Calculated properties

Q: What does Stillinger-Weber (force field) give for Cd5 S6 Zn1 (space group P3m1) (+1% biaxial strain in the (0001) plane)?
A: The E_strain is 2.167 meV atom⁻¹ and the average in-plane stress (tensile positive) is 1.421 GPa.

Task: estimate the DFT-PBE result for Al1 Ga1 In2 O6 (space group P6̄m2) (-0.5% biaxial strain in the (0001) plane).
Answer: E_strain 0.496 meV atom⁻¹ and average in-plane stress (tensile positive) -1.545 GPa

Q: What does PET-MAD-S 1.6 (machine-learned potential) give for La3 Ni4 Si4 (space group Immm) (-1% biaxial strain in the (001) plane)?
A: The E_strain is 1.590 meV atom⁻¹ and the average in-plane stress (tensile positive) is -1.385 GPa.

Task: estimate the MACE-MPA-0+D3(BJ) (machine-learned potential) result for S3 Se1 Sn2 (space group Cm) (-1.5% biaxial strain in the (100) plane).
Answer: E_strain 5.615 meV atom⁻¹ and average in-plane stress (tensile positive) -2.694 GPa

Task: estimate the DFT (LDA) result for B1 KF (+0.5% uniaxial strain along [111]).
Answer: E_strain -0.096 meV atom⁻¹ and uniaxial stress σ (positive in tension) 0.183 GPa

Task: estimate the MACE-MPA-0 (machine-learned potential) result for CoCuGeSi (space group Pm) (-1.6% uniaxial strain along [010]).
Answer: E_strain 0.469 meV atom⁻¹ and uniaxial stress σ (positive in tension) -0.687 GPa

Q: What does PET-OMat-S (machine-learned potential) give for CoNiAl2 (space group Pm) (+0.8% biaxial strain in the (001) plane)?
A: The E_strain is 1.470 meV atom⁻¹ and the average in-plane stress (tensile positive) is 2.302 GPa.

Q: What does GFN1-xTB (tight binding) give for Si7 Sn1 (space group Amm2) (-1% biaxial strain in the (001) plane)?
A: The E_strain is 1.714 meV atom⁻¹ and the average in-plane stress (tensile positive) is -1.206 GPa.

Task: estimate the GFN1-xTB (tight binding) result for Ge5 Si1 (space group Imm2) (-0.5% biaxial strain in the (001) plane).
Answer: E_strain 0.435 meV atom⁻¹ and average in-plane stress (tensile positive) -0.564 GPa

Task: estimate the PET-OMat-S (machine-learned potential) result for Al5 Co1 (space group P2/m) (+1% biaxial strain in the (001) plane).
Answer: E_strain 1.123 meV atom⁻¹ and average in-plane stress (tensile positive) 1.191 GPa

Task: estimate the Stillinger-Weber (force field) result for cubic GaN (+2% biaxial strain in the (001) plane).
Answer: E_strain 9.131 meV atom⁻¹ and average in-plane stress (tensile positive) 6.265 GPa

Q: What does DFT-PBE give for As1 Au1 Sr1 (space group P6₃/mmc) (-1.5% biaxial strain in the (10-10) plane)?
A: The E_strain is 3.904 meV atom⁻¹ and the average in-plane stress (tensile positive) is -1.633 GPa.

Q: What does DFT-PBEsol give for Zn2Sc3AlO8 (space group R-3m) (+2% biaxial strain in the (0001) plane, other dimensions held)?
A: The E_strain is 10.15 meV atom⁻¹ and the average in-plane stress (tensile positive) is 7.323 GPa.

Q: What does Vashishta (force field) give for SiO2 (space group P6422) (+2.4% uniaxial strain along [1-100])?
A: The E_strain is 1.651 meV atom⁻¹ and the uniaxial stress σ (positive in tension) is 1.649 GPa.

Task: estimate the rigid-ion Morse (force field) result for Ba1 O6 Sr1 Ti2 (space group R3m) (+1% biaxial strain in the (0001) plane) (remark: doubtful).
Answer: E_strain 2.893 meV atom⁻¹ and average in-plane stress (tensile positive) 3.632 GPa

Q: What does PET-OMAD-S (machine-learned potential) give for anatase TiO₂ (-2% uniaxial strain along [001])?
A: The E_strain is 1.593 meV atom⁻¹ and the uniaxial stress σ (positive in tension) is -2.312 GPa.